Computed values

1. clean Co(0001) compared with amorphous SiO2 with an OH density of 4.1 nm⁻², initial uptake of MoO2Br2 with no inhibitor, precursor partial pressure 10 Pa: transition-state theory on r2SCAN+rVV10 (no better than guessing on published processes) (remark: this method missed its lab check on sticking probabilities; first steps on ideal surfaces, not a film's selectivity; one patch of a glass that a learned potential made; the limits are for a further step that takes 1 s or no time; the slab has a lower form; this approach missed its lab check on selectivity; uptake on Co(0001) may be too high) lower limit of log_10[R_uptake(Co(0001))/R_uptake(SiO2)] at 250 °C 2.2, lower limit of log_10[R_uptake(Co(0001))/R_uptake(SiO2)] at 400 °C 2.8, lower limit of log_10[R_uptake(Co(0001))/R_uptake(SiO2)] at 550 °C 3.2, upper bound of log_10(r_Co(0001)/r_SiO2), r = uptake rate, at 250 °C 4.6, upper bound of log_10(r_Co(0001)/r_SiO2), r = uptake rate, at 400 °C 4.7, upper bound of log_10(r_Co(0001)/r_SiO2), r = uptake rate, at 550 °C 4.7